Simulation summary

r²SCAN predicts that an O atom (bonded to 1 In, 1 Ga and 1 Zn at 1.82 to 2.15 Å) in a-InGaZnO₄ model prepared by cooling at 270 K/ps (melt-quench model no. 2, without defects) (remark: such values missed their lab check; a learned potential made the glass; the sign means little, as η is near 1) has a quadrupole coupling C_Q of ¹⁷O of -4.02 MHz and a field-gradient asymmetry η of 1.